compound, space group, method, result
kesterite Cu2ZnGeS4, I-4, r2SCAN+rVV10, highest principal lattice thermal conductivity (LTC) at 300 K from an r2SCAN phonon BTE calculation 9.24 W/(m K)
O6SbTiTl, "P312, #149", DFT (r2SCAN), highest principal lattice thermal conductivity (LTC) at 300 K from an r2SCAN phonon BTE calculation 6.67 W/(m K)
LaGaSe2, Pm, DFT (r2SCAN), highest principal lattice thermal conductivity (LTC) at 300 K from an r2SCAN phonon BTE calculation 3.59 W/(m K)
AsCuGa2Se2, "I-4m2, #119", DFT (r2SCAN), highest principal lattice thermal conductivity (LTC) at 300 K from an r2SCAN phonon BTE calculation 10.79 W/(m K)
wurtzite magnesium selenide, -, DFT (r2SCAN), highest principal lattice thermal conductivity (LTC) at 300 K from an r2SCAN phonon BTE calculation 27.61 W/(m K)
ordered MoTe0.5Se1.5, "P3m1, #156", r2SCAN+rVV10, highest principal lattice thermal conductivity (LTC) at 300 K from an r2SCAN phonon BTE calculation 38.33 W/(m K)
Ag2CdGeS4, "Pna2_1, #33", DFT (r2SCAN), highest principal lattice thermal conductivity (LTC) at 300 K from an r2SCAN phonon BTE calculation 0.53 W/(m K)
tetraindium triselenide (In4Se3), "Pnnm, #58", DFT (r2SCAN), highest principal lattice thermal conductivity (LTC) at 300 K from an r2SCAN phonon BTE calculation 1.09 W/(m K)
PbBi2Se4, R-3m, r2SCAN+rVV10, highest principal lattice thermal conductivity (LTC) at 300 K from an r2SCAN phonon BTE calculation 1.72 W/(m K)
GaO6TeY, "P-31c, #163", DFT (r2SCAN), highest principal lattice thermal conductivity (LTC) at 300 K from an r2SCAN phonon BTE calculation 11.61 W/(m K); increase in κL from natural abundance to isotopically pure at 300 K in r2SCAN 0.79 %
O6Sc2U, "P4_2/mnm, #136", DFT (r2SCAN), highest principal lattice thermal conductivity (LTC) at 300 K from an r2SCAN phonon BTE calculation 9.02 W/(m K)
olivine-type Mg2SiS4, Pnma, DFT (r2SCAN), highest principal lattice thermal conductivity (LTC) at 300 K from an r2SCAN phonon BTE calculation 6.55 W/(m K); increase in κL from natural abundance to isotopically pure at 300 K in r2SCAN 1.87 %